Computed values

bare ruthenium(0001), reaction Hf(NMe2)4 → C8H23HfN4* + H* (by C-H scission; Hf(NMe2)4 = tetrakis(dimethylamido)hafnium) at a full inhibitor layer of acetic acid (bound by AcOH → C2H3O2* + ½ H2; 7.6 per nm²), 1.57 nm² cell by rev-vdW-DF2//r2SCAN+rVV10 (remark: not checked against measurements; a higher saddle may lie on the way; the inhibitors move aside, over an unknown barrier) → transition-state energy (relative to the separated reactants) 2.51 eV, activation barrier (from the adsorbed state) 3.00 eV, shift of the transition-state energy by the inhibitor (inhibited less uninhibited surface, each at its best site) 5.35 eV
an O vacancy near the interface of Al2O3 on 4H-SiC(0001), 3.4 Å into the amorphous Al2O3 from interface 1, the Si face, (0001), of 4H-SiC against Al2O3, at a site bonded to 3 Al by TASK (remark: one site in one model; includes a wider rearrangement of the stack; not converged with the cell's size; a lower structure may be missing; the same calculation in HSE06 missed its lab check) → transition level above valence band of 4H-SiC (+2/0) 1.99 eV
clean (0001) facet of α-phase Al2O3, ordered monolayer of the carboxylic acid C13H23F3O2 (R-COOH → RCOO* + H*, R = 12,12,12-trifluorododecyl, H* on a surface anion) by optB88-vdW on rev-vdW-DF2 geometries (remark: not checked against measurements; a small difference, which magnifies errors) → reaction energy per added molecule (on going from 2.56 to 3.41 per nm², negative if favourable) -4.5 eV
one Pd atom on a free-standing octahedral (1T) SnS2 monolayer missing one S atom from the upper face and a nearest S atom from the lower face by rev-vdW-DF2 on r2SCAN+rVV10 geometries (remark: not checked against measurements) → barrier to pass through the sheet from where it lands 1.42 eV
4H-CSi, Ni-for-Si substitution (Ni_Si), 4H polytype, charge 0, spin 1, on the hexagonal site of Si, about Cs symmetry, nucleus: C with 3 Si at 1.86 Å and 1 Ni at 1.95 Å, 1.95 Å from the atom with the most spin by r2SCAN on HSE06 geometries → net spin on the atom (in its Voronoi cell) 0.244 electrons
gas-phase reaction Pt(iPrCp)2 → Pt(iPrCp) + iPrCp by a collision-limit estimate on PBE0-D3(BJ) (remark: not checked against measurements) → log10 of an upper bound on the high-pressure rate constant in s⁻¹ (200 °C) -14.1, log10 of an upper bound on the high-pressure rate constant in s⁻¹ (300 °C) -7.8, log10 of an upper bound on the high-pressure rate constant in s⁻¹ (400 °C) -3.4
Cl adlayer on the mixed Si/Ti-terminated Ti5Si3(0001) surface, 1.44 nm² cell by rev-vdW-DF2 (remark: not checked against measurements; the program warned about an electronic state) → mean formation energy per adsorbate (0.7 per nm², against Cl2(g)) -3.69 eV, mean formation energy per adsorbate (2.8 per nm², against Cl2(g)) -3.30 eV, mean formation energy per adsorbate (11.1 per nm², against Cl2(g)) -1.99 eV
Cl atom loss from gaseous MoCl2(CO)3 to form MoCl(CO)3 by PBE0-D3(BJ)//ωB97X-D3(BJ) (remark: not checked against measurements; a ground state's spin is unsure) → bond dissociation energy at 0 K 3.04 eV
Si27C18O45H54 supercell representing low-k OSG (SiCOH) with 2 terminal methyls per 3 Si, reaction Si-CH3 + HF → Si-F + CH4 of one molecule with one Si-CH3 bond, at one 1.83 Å bond picked for a low transition state, with the attacked Si bonded to 3 O and 1 C, and the leaving C to 3 H and 1 Si at angles of 110°, 111° and 113° to the bond by PBE0-D3(BJ) on r2SCAN+rVV10 geometries (remark: the glass is a bond-switching model) → calculated gap of the cell at Γ (before the molecule comes) 7.88 eV, calculated gap of the cell at Γ (with the molecule beside it, before it reacts) 7.87 eV, calculated gap of the cell at Γ (at the transition state) 7.88 eV, calculated gap of the cell at Γ (in the product) 7.83 eV
Cs single atom on pristine 1H-phase MoSe2 monolayer, free-standing by r2SCAN+rVV10 (remark: this method missed its lab check) → binding energy (at its deepest site, against the free atom, positive if bound) 1.83 eV, energy relative to the free atom (at the transition state for passing through) 8.92 eV, energy relative to bulk Cs (at its deepest site) -1.05 eV, energy relative to bulk Cs (at the transition state for passing through) 9.70 eV
wurtzite AlN, Zr-for-Al substitution (Zr_Al), in its lowest form at each charge by HSE06 (remark: not checked against measurements) → lowest principal value of the elastic dipole (positive if it expands the crystal) (charge 0) 7.6 eV, middle principal value of the elastic dipole (positive if it expands the crystal) (charge 0) 13.8 eV, highest principal value of the elastic dipole (positive if it expands the crystal) (charge 0) 17.2 eV
the reaction Si2H6* → 2 SiH3* on Mo(110) precovered with 4.5 N(CH3)2 per nm², 1.12 nm² cell by RPBE//rev-vdW-DF2 (remark: only an estimate, as no saddle converged) → energy of the transition state relative to the gas-phase reactant 2.12 eV
XeF2 adsorbed on β-Si3N4(0001) carrying 6.0 F atoms and 6.0 NH groups per square nanometre, coverage 0.67 per nm², reacted: split into Xe (unbound) and 2 × F (on Si), 2 Xe-F bonds opened by ωB97M-V//r2SCAN+rVV10 (remark: not checked against measurements; other products may be lower) → reactive adsorption energy from the gas (negative if exothermic) -0.52 eV
[MoO3(C2O4)(H2O)]²⁻(aq), octahedral, singlet, ligand bound by 2 carboxyl O; ligand, in any protonation state: oxalate by ωB97M-V/SMD//B3LYP-D4 with 12 explicit outer waters → total intrinsic atomic orbital charge on the outer waters -0.33 e
bare tungsten(110), reaction MoO2Cl2 → MoCl* + O* + O* + Cl* (in which further bonds part too), 1.13 nm² cell by r2SCAN+rVV10 (remark: this method missed its lab check on barriers; a higher saddle may lie on the way; a lower path may exist; other bonds change too) → transition-state energy (relative to the separated reactants) -5.03 eV, largest barrier from a minimum on the path itself 0.30 eV
tetragonal O3PbTi (P4mm), Cl in an interstitial position (Cl_i), with chemical potentials relative to the elements of 0 eV for Cl by r2SCAN with HSE06 band edges (remark: a lower state may be missing; not checked against measurements) → formation energy with Fermi level at valence band top (charge +3) 2.18 eV